Calculations on CaPtO3 [Cmcm] (+1.5% shear strain between [100] and [010]) with TASK (remark: doubtful) yield a direction-averaged hole mass m_h (harmonic mean) of 2.153 m_0.
With r²SCAN+D3(BJ), we obtain for C11H17NO3 [#1] (-1.5% uniaxial strain parallel to [001]) (remark: doubtful) a direction-averaged hole mass m_h (harmonic mean) of 4.435 m_0.